According to PBEsol on r2SCAN geometries, vacancy-mediated migration of Nb in tantalum silicide TaSi2 (space group P6222) (on the Ta sublattice, in a pair with one Ta vacancy) (remark: the same calculation in r2SCAN missed its lab check; an upper bound) has an E_a for diffusion at constant c_v of 5.56 eV. At the RPBE on r2SCAN geometries level, vacancy-mediated migration of Ta in tungsten carbide WC (space group P-6m2) (on the W sublattice, in a pair with one W vacancy) (remark: the same calculation in r2SCAN missed its lab check) shows an E_a for diffusion at constant c_v of 3.58 eV. According to r2SCAN, vacancy-mediated migration of Re in ruthenium silicide RuSi (space group Pm-3m) (on the Si sublattice, in a pair with one Si vacancy) (remark: this method missed its lab check; may not be converged with the cell's size) has an E_a for diffusion at constant c_v of 2.26 eV. At the PBEsol on r2SCAN geometries level, vacancy-mediated migration of Zr in niobium nitride NbN (space group P-6m2) (on the Nb sublattice, in a pair with one Nb vacancy) (remark: the same calculation in r2SCAN missed its lab check) shows an E_a for diffusion at constant c_v of 2.79 eV. At the RPBE on r2SCAN geometries level, vacancy-mediated migration of Y in vanadium nitride V2N (space group P-31m) (substituting for V, as a complex with a vacant V site) (remark: the same calculation in r2SCAN missed its lab check) shows an E_a for diffusion at constant c_v of 2.05 eV. At the r2SCAN level, Be migration by the vacancy mechanism in OsAl (space group Pm-3m) (on Os's site, paired with a vacancy of Os) (remark: this method missed its lab check; an upper bound) shows an E_a for diffusion at constant c_v of 2.62 eV. According to PBEsol on r2SCAN geometries, vacancy-mediated migration of Ag in niobium silicide NbSi2 (space group P6222) (on the Nb sublattice, in a pair with one Nb vacancy) (remark: the same calculation in r2SCAN missed its lab check; an upper bound) has an E_a for diffusion at constant c_v of 4.68 eV. At the optB86b-vdW on r2SCAN geometries level, vacancy-mediated migration of W in molybdenum carbide MoC (space group P-6m2) (on the Mo sublattice, in a pair with one Mo vacancy) (remark: the same calculation in r2SCAN missed its lab check) shows an E_a for diffusion at constant c_v of 3.42 eV. At the optB86b-vdW on r2SCAN geometries level, vacancy-mediated migration of Mo in Sc-Al compound ScAl (space group Pm-3m) (starting from Mo_Sc + V_Sc, lowest-energy pair with Mo moved to the Al site) (remark: the same calculation in r2SCAN missed its lab check; the whole cell distorts, so it may depend on the cell's size) shows an E_a for diffusion at constant c_v of 1.31 eV. According to RPBE on r2SCAN geometries, Re migration by the vacancy mechanism in Pd2Si (space group P-62m) (on Pd's site, paired with a vacancy of Pd) (remark: the same calculation in r2SCAN missed its lab check) has an E_a for diffusion at constant c_v of 1.19 eV. At the PBEsol on r2SCAN geometries level, Y migration by the vacancy mechanism in IrAl (space group Pm-3m) (on Ir's site, paired with a vacancy of Ir) (remark: the same calculation in r2SCAN missed its lab check; may not be converged with the cell's size; an upper bound) shows an E_a for diffusion at constant c_v of 3.76 eV. According to RPBE on r2SCAN geometries, vacancy-mediated migration of Pd in Ni-Al compound Ni2Al3 (space group P-3m1) (on the Ni sublattice, in a pair with one Ni vacancy) (remark: the same calculation in r2SCAN missed its lab check; the whole cell distorts, so it may depend on the cell's size) has an E_a for diffusion at constant c_v of 2.25 eV.